[r²SCAN] Ti-Ta-Mo compound Ti3Ta2Mo3 [Immm]: field gradient Vzz (Ta) = 6.74 ×10²¹ V/m², field gradient's asymmetry (Ta) = 0.01, quadrupole coupling size (Ta) = 516 MHz, highest NQR line (Ta) = 111 MHz
[r²SCAN] TiZrCSe [P-3m1]: field gradient Vzz (Zr) = 1.41 ×10²¹ V/m², field gradient's asymmetry (Zr) = 0.00, quadrupole coupling size (Zr) = 6.02 MHz, highest NQR line (Zr) = 1.81 MHz, field gradient Vzz (Ti) = 1.13 ×10²¹ V/m², field gradient's asymmetry (Ti) = 0.00
[r²SCAN] La2Rh2Cu [Immm]: field gradient Vzz (La) = 7.00 ×10²¹ V/m², field gradient's asymmetry (La) = 0.41, quadrupole coupling size (La) = 34.9 MHz, highest NQR line (La) = 7.34 MHz, field gradient Vzz (Rh) = 15.4 ×10²¹ V/m², field gradient's asymmetry (Rh) = 0.40
[r²SCAN] KCmO2 [R-3m]: field gradient Vzz (K) = -2.97 ×10²¹ V/m², field gradient's asymmetry (K) = 0.00, quadrupole coupling size (K) = 4.34 MHz, highest NQR line (K) = 2.17 MHz, field gradient Vzz (O) = 0.192 ×10²¹ V/m², field gradient's asymmetry (O) = 0.07